First-principles data

| formula | space group | theory | result | expt. |
|---|---|---|---|---|
| Ni5Os2 | C2/c, monoclinic | r²SCAN | E_f 0.11 eV/atom | - |
| AgInGeSe4 | I-4, tetragonal | DD-RSH-CAM with spin-orbit coupling | calculated DD-RSH-CAM minimum direct gap minus fundamental gap 0.00 eV | - |
| Ag2CdSiTe3Se | Cm | r²SCAN+rVV10 | phonon thermal conductivity κph in the direction where it is highest, from the Boltzmann equation with r2SCAN at 300 K 0.61 W/(m K) | - |
| Al3O3N | R-3m, rhombohedral | r²SCAN | crystal density 3.74 g/cm³; decomposition energy (negative if stable) 58 meV per atom; energy of cohesion 6.21 eV/atom | Al3O3N (cubic, Fd-3m): density = 3.78 g/cm³ (calculated from lattice parameter) |